Computed values

With r²SCAN, we obtain for TlMnAuS2 in Cmme a conduction-band effective mass of 0.34 m_0.

Calculations on Sr2Fe2OS2F2 in I4/mmm with r²SCAN yield a conduction-band effective mass of 32.00 m_0.

With r2SCAN+U, we obtain for FeP2O7 in Cc a conduction-band effective mass of 15.00 m_0.

Calculations on KCe2Cl4F3 in Cmmm with r2SCAN+U yield a conduction-band effective mass of 24.00 m_0.

Calculations on Rb2Ni2TeO6 in C2/m with r2SCAN+U yield a conduction-band effective mass of 0.48 m_0.

Calculations on CaAl2SiN4 in Pmn2_1 with r²SCAN yield a conduction-band effective mass of 0.44 m_0.

With r2SCAN+U, we obtain for LiMo3O4(PO4)3 in P-1 a conduction-band effective mass of 8.30 m_0.

With r²SCAN, we obtain for BaSc(AsO4)2 in C2/m a conduction-band effective mass of 2.40 m_0.

With r2SCAN+rVV10, we obtain for C8H5MnO3 in P2_1/c a conduction-band effective mass of 9.30 m_0.

Calculations on pyrolusite (manganese dioxide) with r2SCAN+U yield a conduction-band effective mass of 0.40 m_0.

With r²SCAN, we obtain for Tl4CdU3O12 in Im-3m a conduction-band effective mass of 6.00 m_0.

Calculations on 8H hexagonal barium manganite with r2SCAN+U yield a conduction-band effective mass of 2.90 m_0.

Calculations on Sr2LuFeO6 in Fm-3m with r2SCAN+U yield a conduction-band effective mass of 1.60 m_0.

With r²SCAN, we obtain for Na4RhPu3S8 in R-3m a conduction-band effective mass of 0.60 m_0.

Calculations on C6H16N6O10Zn in C2/c with r2SCAN+rVV10 yield a conduction-band effective mass of 10.00 m_0.

With r2SCAN+rVV10, we obtain for calcium iodide in P-3m1 a conduction-band effective mass of 0.76 m_0.

With r²SCAN, we obtain for M-dysprosium niobate a conduction-band effective mass of 1.90 m_0.

Calculations on Tl3Mg2F7 in I4/mmm with r²SCAN yield a conduction-band effective mass of 0.74 m_0.

Calculations on Ba3CaCo2O8 in P-3m1 with r2SCAN+U yield a conduction-band effective mass of 9.60 m_0.

Calculations on Cs2Si(OH)6 in R-3 with r²SCAN yield a conduction-band effective mass of 0.46 m_0.

Calculations on AgAsOSe in P2_1 with r²SCAN yield a conduction-band effective mass of 0.76 m_0.

With r2SCAN+rVV10, we obtain for Rb10O3Br4 in I4/mmm a conduction-band effective mass of 0.39 m_0.

With r2SCAN+U, we obtain for K2NaVOF5 in I4mm a conduction-band effective mass of 21.00 m_0.

Calculations on AgGa5Te8 in C2 with r2SCAN+rVV10 yield a conduction-band effective mass of 0.17 m_0.